First-principles data

According to r²SCAN, an O atom (bonded to 1 In, 1 Ga and 1 Zn; 2.78 Å from the defect) at an O vacancy (charge 0; the missing O was bonded to 1 Ga and 3 Zn; nearest metals Zn at 1.4 Å, Ga at 1.6 Å, Zn at 2.0 Å, Zn at 2.0 Å and Ga at 3.1 Å) in non-crystalline In–Ga–Zn oxide with [In]:[Ga]:[Zn] = 1:3:2 (remark: such values missed their lab check; a learned potential made the glass) has a ¹⁷O quadrupole coupling constant (C_Q) of 4.23 MHz and a quadrupole asymmetry parameter η of 0.50.
At the r²SCAN level, an O atom (bonded to 1 In, 1 Ga and 1 Zn; 2.75 Å from the defect) at an O vacancy holding one H (charge -1; as H on metal; the missing O was bonded to 2 Ga and 1 Zn; nearest metals Zn at 1.6 Å, Ga at 1.8 Å, Ga at 1.9 Å, Zn at 3.2 Å and In at 3.3 Å) in amorphous InGaZnO4 (remark: such values missed their lab check; a learned potential made the glass; it may ionize in a larger cell; metals trap two of the electrons, and in HSE06 such forms are almost never as stable as charge +1) shows a ¹⁷O quadrupole coupling constant (C_Q) of 4.62 MHz and a quadrupole asymmetry parameter η of 0.36.
According to LAK on r2SCAN geometries, an O atom (bonded to 2 Ga and 1 Zn; 3.82 Å from the defect) (the lower in coupling of 2 such) at interstitial H (charge +1; as a hydroxyl; nearest metals Zn at 2.3 Å, Zn at 2.5 Å, Zn at 2.5 Å, In at 2.6 Å and Ga at 2.7 Å) in non-crystalline In–Ga–Zn oxide with [In]:[Ga]:[Zn] = 1:1:4 (remark: such values missed their lab check; a learned potential made the glass) has a ¹⁷O quadrupole coupling constant (C_Q) of 3.49 MHz.
At the HSE06 on r2SCAN geometries level, an O atom (bonded to 3 In and 1 Zn; to 3 In without the defect; 3.73 Å from the defect) at an O vacancy holding one H (charge -1; as H on metal; the missing O was bonded to 3 In and 1 Zn; nearest metals In at 1.7 Å, Zn at 2.1 Å, In at 2.5 Å, In at 2.6 Å and In at 3.4 Å) in non-crystalline In–Ga–Zn oxide with [In]:[Ga]:[Zn] = 5:1:3 (remark: such values missed their lab check; a learned potential made the glass; it may ionize in a larger cell; metals trap two of the electrons, and in HSE06 such forms are almost never as stable as charge +1) shows a ¹⁷O quadrupole coupling constant (C_Q) of 2.55 MHz.
According to r²SCAN, an O atom (bonded to 1 In, 2 Ga and 1 Zn at 1.93 to 2.18 Å) in amorphous In-Ga-Zn oxide (In:Ga:Zn = 2:2:1) (defect-free, quenched sample 3) (remark: such values missed their lab check; a learned potential made the glass) has a ¹⁷O quadrupole coupling constant (C_Q) of 3.14 MHz and a quadrupole asymmetry parameter η of 0.48.